HSE06 hybrid DFT predicts that a Bi atom occupying a Zn lattice site in zinc oxide (in the q = +1 charge state) has a smallest eigenvalue of the on-site force-constant matrix of Bi of 16.9 eV/Å², a Bi self-force constant in the principal direction of intermediate stiffness of 18.6 eV/Å² and an on-site IFC of Bi (stiffest axis) of 18.6 eV/Å².
DFT (PBEsol) gives Bi on Si's site in 4H-SiC (P63mc) (4H polytype, hexagonal (h) Si site, charge +1) (remark: from a small supercell, whose images affect the defect strongly) a smallest eigenvalue of the on-site force-constant matrix of Bi of 25.9 eV/Å², a Bi self-force constant in the principal direction of intermediate stiffness of 26.6 eV/Å² and an on-site IFC of Bi (stiffest axis) of 26.6 eV/Å².
HSE06 hybrid DFT gives a Bi atom occupying a Ga lattice site in gallium arsenide (charge state q = 0) (remark: from a small supercell, whose images affect the defect strongly) a Bi self-force constant (same in all directions) of 9.8 eV/Å².
r2SCAN meta-GGA predicts that a Bi atom occupying a Ga lattice site in gallium nitride (charge state q = 0) has a smallest eigenvalue of the on-site force-constant matrix of Bi of 18.3 eV/Å², a Bi self-force constant in the principal direction of intermediate stiffness of 18.9 eV/Å² and an on-site IFC of Bi (stiffest axis) of 18.9 eV/Å².